Task: estimate the PBEsol on r²SCAN geometries result for interstitial Mg in amorphous TaC (relaxed from the largest voids, site-averaged) (remark: not checked against measurements; a learned potential made the glass; the glass settled further at some sites).
Answer: heat of solution relative to bulk Mg -0.91 eV

Task: estimate the r²SCAN+rVV10 on rescaled r²SCAN geometries result for O trapped at a vacancy of Al in NiAl in Pm-3m (O next to 4 Al and 1 Ni, one Ni atom moved from its own site to a site of Al, including the vacancy's formation, O taken from H2O with release of H2, removed Al referred to the pure element) (remark: not checked against measurements).
Answer: heat of solution without zero-point correction 2.62 eV and energy of dissolution (r2SCAN ZPVE included) 2.38 eV

Q: What does r2SCAN give for cobalt in an interstitial position in tetragonal Nb4N3 in I4/mmm (remark: not checked against measurements)?
A: The heat of solution of Co from bulk cobalt is 2.58 eV.

Q: What does r²SCAN+rVV10 on rescaled r²SCAN geometries give for F trapped at a vacancy of Si in cubic Ni3Si in Pm-3m (F coordination: 12 Ni, incl. E_f(V_Si) vs. elemental Si, F source: F2 gas) (remark: not checked against measurements)?
A: The heat of solution without zero-point correction is 2.55 eV.

Task: estimate the r²SCAN+rVV10 on rescaled r²SCAN geometries result for N trapped at a vacancy of Si in orthorhombic TiSi2 in Fddd (N adjacent to 1 Si and 3 Ti, including the cost of creating the Si vacancy, relative to gas-phase N2 and pure silicon) (remark: not checked against measurements).
Answer: heat of solution without zero-point correction 1.89 eV and energy of dissolution (r2SCAN ZPVE included) 1.90 eV

Task: estimate the PBE0-D3(BJ) on r²SCAN+rVV10 geometries result for one CO molecule in PSG with a cation fraction P/(P + Si) of 1/9 (model Si32P4O74) (lowest-energy site in one cell, centered 3.23 Å from the nearest atom of the pristine glass, shortest contact C–O 3.14 Å) (remark: not checked against measurements; the glass is a bond-switching model).
Answer: solution energy E_sol (gas-phase reference, negative = bound) -0.36 eV

Task: estimate the r²SCAN on r²SCAN+rVV10 geometries result for one Xe atom in amorphous sp² network of BN (lowest-energy site in one cell, centered 3.22 Å from the nearest atom of the pristine glass, shortest contact Xe–B 3.23 Å) (remark: not checked against measurements; the glass is a bond-switching model).
Answer: solution energy E_sol (gas-phase reference, negative = bound) 0.01 eV

Task: estimate the PBEsol on r²SCAN geometries result for one extra Mg atom in amorphous SiC:H containing 42% H (charge q = +2, EF − E_VBM = Eg/2, mean of the per-cell minimum-energy sites) (remark: not checked against measurements; the glass is a bond-switching model).
Answer: heat of solution relative to bulk Mg 2.59 eV and insertion energy relative to an isolated Mg atom 0.87 eV

Task: estimate the PBEsol on r²SCAN geometries result for Cu on Si's site in Ti3SiC2 in P63/mmc (remark: not checked against measurements).
Answer: Cu impurity formation energy, referenced to bulk Cu and bulk Si 1.49 eV

Task: estimate the r2SCAN result for Br trapped at a vacancy of Al in CuAl2 in I4/mcm (Br next to 6 Al and 4 Cu, including the vacancy's formation, Br taken from HBr with release of H2, removed Al referred to the pure element) (remark: not checked against measurements).
Answer: heat of solution without zero-point correction 2.42 eV and heat of solution with zero-point correction 2.41 eV

Q: What does optB86b-vdW on r²SCAN geometries give for titanium incorporated on the tungsten sublattice in tetragonal WSi2 in I4/mmm (remark: not checked against measurements; may not be converged with the cell's size)?
A: The Ti impurity formation energy, referenced to bulk Ti and bulk W is -0.46 eV.

Q: What does PBEsol on rescaled r²SCAN geometries give for I trapped at a vacancy of Al in cubic Al3Sc in Pm-3m (I with 4 Sc and 8 Al neighbors, including Al vacancy formation, chemical potentials from gaseous I2 for I and the pure element for Al) (remark: not checked against measurements)?
A: The heat of solution without zero-point correction is 2.50 eV and the energy of dissolution (r2SCAN ZPVE included) is 2.51 eV.